First-principles data

HSE06-D3(BJ)//r2SCAN+rVV10 with a ωB97M-V cluster correction predicts that the reaction PH3(g) + Cl* → PH2* + HCl(g) (exchange with a surface group; the two bonds swap partners) at a surface Ge atom on chlorine-covered germanium (111) surface (1.25 nm² cell) (remark: not checked against measurements; a higher saddle may lie on the way; the saddle covers only a later part of the step) has a forward reaction barrier from the adsorbed state of 1.60 eV, a relative energy of the transition state (zero = separated reactants) of 1.45 eV, a reverse barrier height with respect to the products in their adsorbed state of 1.51 eV and an Ea,overall incl. desorption (largest energy increase from any state to a later one) of 1.60 eV.
r2SCAN+rVV10 gives the reaction [C2H5O]* + Ru(dmbd)(CO)3 → [C2H5O]Ru(dmbd)(CO)2* + CO (Ru(dmbd)(CO)3 = tricarbonyl(2,3-dimethylbutadiene)ruthenium) at a full inhibitor layer of ethanol (bound by EtOH → C2H5O* + ½ H2; 6.7 per nm²), less one molecule per cell, on pristine (100) surface of TiN (1.78 nm² cell) (remark: not checked against measurements; a higher saddle may lie on the way; an unconfirmed saddle; its electronic state is in doubt) a transition-state energy relative to the adsorbed state of 2.63 eV.
rev-vdW-DF2//r2SCAN+rVV10 predicts that the reaction Si2H6(g) + Cl* → SiH3* + SiH3Cl(g) (exchange with a surface group; the two bonds swap partners) at a surface Si atom that is rebonded to a step on stepped Si(001)-2x1:Cl surface, SB steps, rebonded edge structure (4.73 nm² cell) (remark: not checked against measurements) has a forward reaction barrier from the adsorbed state of 2.17 eV and a relative energy of the transition state (zero = separated reactants) of 1.88 eV.
optB88-vdW//r2SCAN+rVV10 gives the reaction Hacac → C5H7O2* + H* (by C-H scission, with further changes of bonds; Hacac = acetylacetone (enol)) on clean C54-TiSi2(001) (1.57 nm² cell) (remark: r2SCAN+rVV10 missed its lab check on barriers; the slab has a lower form) a transition-state energy relative to the adsorbed state of 1.50 eV and a ΔETS (vs. separated reactants) of -0.88 eV.
rev-vdW-DF2//r2SCAN+rVV10 predicts that the reaction Mo(NMe2)4 → Mo(NMe2)3* + NMe2* (Mo(NMe2)4 = tetrakis(dimethylamido)molybdenum) at a full inhibitor layer of aniline (bound by aniline → C6H6N* + ½ H2; 2.6 per nm²), less one molecule per cell, on bare (110) face of molybdenum (1.54 nm² cell) (remark: not checked against measurements; an unconfirmed saddle; its electronic state is in doubt) has a transition-state energy relative to the adsorbed state of 1.27 eV.
RPBE//r2SCAN+rVV10 predicts that the etch step *ZrF5 + HF(g) → *ZrF5-F + H (on 1 O) (HF splitting its H-F bond) on fluorinated monoclinic ZrO2(-111), with 18.0 F per nm² (1.33 nm² cell) (remark: not checked against measurements; a lower path may exist; a surface atom is also pulled from its site; the surface is metastable, as it has a lower form) has a ΔE‡ relative to the adsorbed reactants of 1.11 eV, a transition state energy ETS referenced to the free reactants of 1.12 eV and an Ea (reverse) of 0.74 eV.
rev-vdW-DF2//r2SCAN+rVV10 predicts that the reaction SiMe2(nOct)(NMe2) → C12H28NSi* + H* (by C-H scission; SiMe2(nOct)(NMe2) = (dimethylamino)dimethyl(octyl)silane) on bare (110) face of tungsten (1.48 nm² cell) (remark: r2SCAN+rVV10 missed its lab check on barriers; crowded by its periodic images) has a transition-state energy relative to the adsorbed state of 0.32 eV and a ΔETS (vs. separated reactants) of -1.58 eV.
r2SCAN+rVV10 gives the reaction AlMe2(OiPr) → AlMe(OiPr)* + Me* (dissociative adsorption) on Ir(111) surface, no adsorbates or surface termination groups (1.02 nm² cell) (remark: this method missed its lab check on barriers) a forward reaction barrier from the adsorbed state of 0.05 eV, a relative energy of the transition state (zero = separated reactants) of -2.87 eV and an energy barrier of the reverse step of 0.02 eV.
RPBE//r2SCAN+rVV10 predicts that the reaction C5H7O2* + NH3 → Hacac + NH2* at a full inhibitor layer of acetylacetone (enol) (bound by Hacac → C5H7O2* + ½ H2; 2.7 per nm²) on bare Cu(111) (1.48 nm² cell) (remark: r2SCAN+rVV10 missed its lab check on layers' densities and losses; includes a rearrangement of the surface; other bonds change too) has a transition-state energy relative to the adsorbed state of 0.34 eV.
r2SCAN+rVV10 predicts that the etch step (*O)2Si(OH)2 + HCl(g) → (*O)SiCl(OH)2 + *OH (HCl breaking the Si-O back bond) on hydroxylated α-quartz SiO2(0001) with 9.7 geminal silanols per nm² (1.44 nm² cell) (remark: this method missed its lab check on barriers) has an intrinsic barrier from the adsorbed state of 1.71 eV, an apparent activation barrier relative to the separated reactants of 1.43 eV, an Eb,rev of 0.49 eV and an overall activation energy, taken as the largest climb from any state to a later one of 1.71 eV.
HSE06-D3(BJ)//r2SCAN+rVV10 predicts that the reaction AsH3(g) → AsH2* + H* (dissociative adsorption; AsH2 goes to the Ga atom and H to the As atom) at two bonded surface atoms (bare Ga and bare As) on clean (110) face of Al0.5Ga0.5As (1.36 nm² cell) (remark: r2SCAN+rVV10 missed its lab check on barriers; one random arrangement of the alloy) has a forward reaction barrier from the adsorbed state of 1.26 eV, a relative energy of the transition state (zero = separated reactants) of 0.41 eV and an energy barrier of the reverse step of 1.30 eV.
ωB97M-V//r2SCAN+rVV10 predicts that the reaction H(g) + Cl* → HCl(g) (abstraction by a radical) at a surface Si atom on 4H-SiC(11-20) with H on all other sites (a neighbouring C bears H, 1.07 nm² cell) (remark: r2SCAN+rVV10 missed its lab check on barriers) has a forward reaction barrier from the adsorbed state of 0.75 eV, a relative energy of the transition state (zero = separated reactants) of 0.80 eV, a reverse barrier height with respect to the products in their adsorbed state of 0.49 eV and an Ea,overall incl. desorption (largest energy increase from any state to a later one) of 0.80 eV.
HSE06-D3(BJ)//r2SCAN+rVV10 predicts that the reaction C8H17S* + H* → OctSH at a full inhibitor layer of 1-octanethiol (bound by OctSH + OH* → C8H17S* + H2O; 4.5 per nm²) on amorphous Al2O3 surface with an OH density of 7.2 nm⁻² (1.11 nm² cell) (remark: r2SCAN+rVV10 missed its lab check on layers' densities and losses; one patch of a glass that a learned potential made; the saddle may be that of another motion; the slab has a lower form) has an activation barrier of 1.23 eV.
rev-vdW-DF2//r2SCAN+rVV10 gives the reaction Si2H6(g) → SiH3* + SiH3* (dissociative adsorption) at the two atoms of one dimer (bare Si and bare Si) on otherwise H-covered Si0.75Ge0.25(001)-2×1 (2.41 nm² cell) (remark: r2SCAN+rVV10 missed its lab check on barriers; one random arrangement of the alloy) a forward reaction barrier from the adsorbed state of 0.39 eV, a relative energy of the transition state (zero = separated reactants) of -0.02 eV, an energy barrier of the reverse step of 2.46 eV and an overall reaction barrier, maximum energy rise from any state to a subsequent state of 0.39 eV.
HSE06-D3(BJ)//r2SCAN+rVV10 gives the reaction O-H* + O-Ta(NMe2)4* → (O)2Ta(NMe2)3* + HNMe2 (later ligand exchange; following O-H* + Ta(NMe2)5 → O-Ta(NMe2)4* + HNMe2; the grafted Ta is bonded to two O of the surface) on amorphous InGaZnO4 surface with an OH density of 6.9 nm⁻² (1.16 nm² cell) (remark: r2SCAN+rVV10 missed its lab check on barriers; a higher saddle may lie on the way; one patch of a glass that a learned potential made) an activation energy of 1.04 eV, a reverse barrier height with respect to the products in their adsorbed state of 0.36 eV and an Ea,overall incl. desorption (largest energy increase from any state to a later one) of 1.48 eV.
r2SCAN+rVV10 gives the reaction OH* + aniline → NHPh* + H2O on β-Si3N4(0001) with 6.0 OH/nm² and 6.0 NH/nm² (1.50 nm² cell) (remark: this method missed its lab check on barriers; the slab has a lower form) a transition-state energy relative to the adsorbed state of 2.60 eV and a ΔETS (vs. separated reactants) of 1.82 eV.
HSE06-D3(BJ)//r2SCAN+rVV10 gives the reaction H* + Cl* → HCl(g) (recombinative desorption) at the two atoms of one dimer (Si-H and Ge-Cl) on (001)-(2×1) surface of Si, clean away from the reaction site (2.36 nm² cell) (remark: r2SCAN+rVV10 missed its lab check on barriers; no saddle was found) an activation energy of 2.25 eV.
HSE06-D3(BJ)//r2SCAN+rVV10 predicts that the reaction NH3(g) + C2H5* → NH2* + C2H6(g) (exchange with a surface group; the molecule's H atom bonds to the surface group's C atom, and the rest of the molecule stays on the surface) at a surface Ga atom on H-precovered GaN(0001), reaction site excepted (H on three top atoms in four, a neighbouring Ga bears H, 1.05 nm² cell) (remark: not checked against measurements) has a forward reaction barrier from the adsorbed state of 1.92 eV, a relative energy of the transition state (zero = separated reactants) of -0.01 eV and a reverse barrier height with respect to the products in their adsorbed state of 1.09 eV.
PBE0-D3(BJ) on r2SCAN+rVV10 geometries gives the reaction Ti-O + H2O → Ti-OH + H-O of one molecule with one Ti-O bond in amorphous TiO2 (at one 1.77 Å bond picked as typical, with the attacked Ti bonded to 6 O, and the leaving O to 2 Ti at an angle of 155° to the bond) (remark: barely checked against measurements; a learned potential made the glass; other bonds change too; probably about 0.2 eV too low, to judge by coupled cluster on molecules; the search is unsure in glasses with a metal; includes the molecule's move from another atom, where it may react more easily; the attacked bond doesn't fully break) a ΔE‡ relative to the molecule's lowest minimum beside the bond of 0.78 eV.
r2SCAN+rVV10 predicts that the reaction O-H* + Ru(EtCp)2 → O-Ru(EtCp)* + EtCpH (Ru(EtCp)2 = bis(ethylcyclopentadienyl)ruthenium) on amorphous HfO2 surface with an OH density of 6.7 nm⁻² (1.19 nm² cell) (remark: this method missed its lab check on barriers; crowded by its periodic images; one patch of a glass that a learned potential made) has a transition-state energy relative to the adsorbed state of 2.07 eV.
RPBE//r2SCAN+rVV10 predicts that the reaction C2H3O2* + NH3 → AcOH + NH2* at a full inhibitor layer of acetic acid (bound by AcOH → C2H3O2* + ½ H2; 7.6 per nm²) on bare (0001) face of ruthenium (1.57 nm² cell) (remark: r2SCAN+rVV10 missed its lab check on layers' densities and losses; includes a rearrangement of the surface) has a transition-state energy relative to the adsorbed state of 1.14 eV.
rev-vdW-DF2 on r2SCAN+rVV10 geometries predicts that the reaction Mg-O + H2O → Mg-OH + H-O of one molecule with one Mg-O bond in amorphous MgSiO3 (at one 1.91 Å bond picked for a low transition state, with the attacked Mg bonded to 5 O, and the leaving O to 1 Si and 2 Mg at angles of 88° and 170° to the bond) (remark: barely checked against measurements; a learned potential made the glass; other bonds change too; probably about 0.2 eV too low, to judge by coupled cluster on molecules; the search is unsure in glasses with a metal; includes the molecule's move from another atom, where it may react more easily; the attacked bond doesn't fully break) has a ΔE‡ relative to the molecule's lowest minimum beside the bond of 0.50 eV.